AuNaSe₂Sr in P2/c by r2SCAN+rVV10 -> mean Bader basin volume (Na) 9.3 Å³, mean Bader basin volume (Sr) 19.9 Å³, mean Bader basin volume (Au) 31.5 Å³, mean Bader basin volume (Se) 37.0 Å³